First-principles data

* ordered TiSnTe₁.₅S₀.₅Se₂ [P1]: HSE06 lowest optical phonon at the zone centre (negative if imaginary) 30.96 cm⁻¹
* wurtzite MgSe [P63mc]: PBEsol volume 26.1 Å³/atom
* ordered CaSn₂Se₂.₅S₀.₅ [Cmmm]: PET-OMat-S (machine-learned potential) shear modulus (Hill average) 25.08 GPa, Young's modulus (Hill average) 64.32 GPa, highest zone-centre vibration of the computed cell 186.1 cm⁻¹, energy of mixing from CaSn2S3 and CaSn2Se3 in the I4/mmm structure 0.949 meV/atom, Poisson's ratio (Hill average) 0.282, longitudinal speed of sound in a polycrystal 4.065 km/s
* Au1 Pt5 [P4/mmm], -1.2% biaxial strain in the (001) plane: r²SCAN strain normal to the (001) plane 1.832 %